According to BEEF-vdW on rev-vdW-DF2 geometries, an ordered monolayer of the alkyne C6H10 (R-C≡CH → RCC* + ½ H2, R = butyl) on clean Ir(111) (4.49 molecules per nm², 2 per cell) (remark: not checked against measurements; a thicker slab probably binds a little more strongly) has a grafting energy per molecule from the vapour onto the ungrafted surface (favourable when negative) of -1.31 eV. According to r2SCAN+rVV10 on rev-vdW-DF2 geometries, an ordered monolayer of the carboxylic acid C13H26O2 (R-COOH → RCOO* + H*, R = dodecyl, H* on a surface anion) on clean rutile SnO2 (110) surface (4.66 molecules per nm², 2 per cell) (remark: not checked against measurements; sensitive to the slab's thickness; not every molecule is bonded to the surface; protons moved, so the layer isn't quite the equation's product) has a grafting energy per molecule from the vapour onto the ungrafted surface (favourable when negative) of -3.01 eV. At the rev-vdW-DF2 level, an ordered monolayer of the silanetriol C6H8O3Si (O-H* + R-Si(OH)3 → O-Si(OH)2R* + H2O, R = phenyl) on 4H-SiC(0001), with one OH on each top Si atom (3.49 molecules per nm², 2 per cell) (remark: not checked against measurements; on the hexagonally stacked one of this polytype's two terraces; the silanes aren't cross-linked) shows a grafting energy per molecule from the vapour onto the ungrafted surface (favourable when negative) of -0.59 eV and an area-normalised energy of reaction between the uncoated substrate and the vapour (negative when exothermic) of -2.1 eV/nm². At the optB88-vdW on rev-vdW-DF2 geometries level, an ordered monolayer of the thiol C11H24OS (R-SH → RS* + ½ H2, R = 11-hydroxyundecyl) on clean Al(111) (4.84 molecules per nm², 1 per cell) (remark: not checked against measurements; a thicker slab binds a little more weakly) shows a grafting energy per molecule from the vapour onto the ungrafted surface (favourable when negative) of -2.52 eV. According to r2SCAN+rVV10 on rev-vdW-DF2 geometries, an ordered monolayer of the thiol C8H18S (R-SH → RS* + H*, R = octyl, H* on a surface anion) on bare rutile GeO2(110) (2.8 molecules per nm², 1 per cell) (remark: not checked against measurements; sensitive to the slab's thickness) has a grafting energy per molecule from the vapour onto the ungrafted surface (favourable when negative) of -2.22 eV. At the r2SCAN+rVV10 on rev-vdW-DF2 geometries level, an ordered monolayer of the thiol C11H24S (R-SH → RS* + H*, R = undecyl, H* on a surface anion) on pristine AlN(10-10) (4.32 molecules per nm², 2 per cell) (remark: not checked against measurements) shows a grafting energy per molecule from the vapour onto the ungrafted surface (favourable when negative) of -3.99 eV. At the rev-vdW-DF2 level, an ordered monolayer of the amine C6H7N (R-NH2 → RNH2*, R = phenyl) on clean Cu(100) (5.26 molecules per nm², 2 per cell) (remark: not checked against measurements; not every molecule is bonded to the surface) shows a grafting energy per molecule from the vapour onto the ungrafted surface (favourable when negative) of -0.79 eV and an area-normalised energy of reaction between the uncoated substrate and the vapour (negative when exothermic) of -4.2 eV/nm². At the r2SCAN+rVV10 on rev-vdW-DF2 geometries level, an ordered monolayer of the amine C6H7N (R-NH2 → RNH2*, R = phenyl) on clean W(110) (3.54 molecules per nm², 1 per cell) (remark: not checked against measurements; a ring has leant over, and binds through its carbons) shows a grafting energy per molecule from the vapour onto the ungrafted surface (favourable when negative) of -1.83 eV. At the BEEF-vdW on rev-vdW-DF2 geometries level, an ordered monolayer of the phosphonic acid C10H6F17O3P (R-PO(OH)2 → RPO3H* + ½ H2, R = 1H,1H,2H,2H-perfluorodecyl) on bare Pt(111) (2.5 molecules per nm², 1 per cell) (remark: not checked against measurements) shows a grafting energy per molecule from the vapour onto the ungrafted surface (favourable when negative) of -1.05 eV and a surface work function prior to functionalisation of 5.91 eV. At the rev-vdW-DF2 level, an ordered monolayer of the thiol C4H10S (R-SH → RS* + ½ H2, R = butyl) on bare NiAl(110) (4.33 molecules per nm², 1 per cell) (remark: not checked against measurements) shows a grafting energy per molecule from the vapour onto the ungrafted surface (favourable when negative) of -1.43 eV, an area-normalised energy of reaction between the uncoated substrate and the vapour (negative when exothermic) of -6.2 eV/nm² and a surface work function prior to functionalisation of 4.96 eV. At the optB88-vdW on rev-vdW-DF2 geometries level, an ordered monolayer of the phosphonic acid C6H7O3P (R-PO(OH)2 → RPO3H* + ½ H2, R = phenyl) on bare WC(0001), ending in W (3.42 molecules per nm², 1 per cell) (remark: not checked against measurements) shows a grafting energy per molecule from the vapour onto the ungrafted surface (favourable when negative) of -3.10 eV. At the r2SCAN+rVV10 on rev-vdW-DF2 geometries level, an ordered monolayer of the alkene C14H28 (C-H* + R-CH=CH2 → C-CH2CH2R*, R = dodecyl) on diamond(111) fully terminated by H, one H per top-layer C atom (5.21 molecules per nm², 2 per cell) (remark: not checked against measurements) shows a grafting energy per molecule from the vapour onto the ungrafted surface (favourable when negative) of -1.38 eV.